| crystal | symmetry | system | functional | density of states within about 0.2 eV of the Fermi energy [states/eV per atom] |
|---|---|---|---|---|
| (1 1 1)-oriented diruthenium phosphide surface | No. 225 | film thickness 15.8 Å | r²SCAN+rVV10 | 1.167 |
| (11-20)-oriented ScTe2Sb3Se surface | No. 160 | film thickness 6.2 Å | r²SCAN+D3(BJ)-ATM | 0.371 |
| (1 1 1)-oriented face-centered cubic ruthenium surface | - | film thickness 4.3 Å | GGA-PBEsol | 1.420 |
| (0 1 0)-oriented ordered Zr0.5Ti0.5Si2 surface | No. 38 | film thickness 5.4 Å | DFT-LDA | 0.788 |